r²SCAN gives SnMgAu2Y2 [P3m1] a volume of 23.6 Å³ per atom. PET-OMAD-S (machine-learned potential) predicts that Pd4Se3S5 [R3] has a volume of 17.8 Å³ per atom. Stillinger-Weber (force field) predicts that Hg2CdSTe2 [P3m1] has a volume of 30.6 Å³ per atom. SevenNet-0 (machine-learned potential) gives Ni3CoFe4 [I4/mmm] a volume of 11.3 Å³ per atom.